DFT results

initially clean Si(111)-(2×2) adatom–rest-atom surface after adsorption of 1.3 H atoms per nm², reaction H(g) → H(surface), simulation cell with a 1.53 nm² cross-section parallel to the surface by HSE06//r2SCAN+rVV10 (remark: r2SCAN+rVV10 missed its lab check on metals) -> mean reaction energy (from zero up to this coverage) -3.26 eV
Al(111) slab, initially bare, with Br surface coverage of 7.3 atoms per square nanometre, reaction HBr(g) → Br(surface) + 1/2 H2(g), simulation cell with a 0.83 nm² cross-section parallel to the surface by rev-vdW-DF2//r2SCAN+rVV10 (remark: r2SCAN+rVV10 missed its lab check; a rebuilt layer, which a real surface needn't reach) -> mean reaction energy (from zero up to this coverage) -1.33 eV
Cu(111) slab, initially bare, with F surface coverage of 4.6 atoms per square nanometre, reaction F(g) → F(surface), simulation cell with a 0.66 nm² cross-section parallel to the surface by r2SCAN+rVV10 (remark: this method missed its lab check) -> mean reaction energy (from zero up to this coverage) -4.04 eV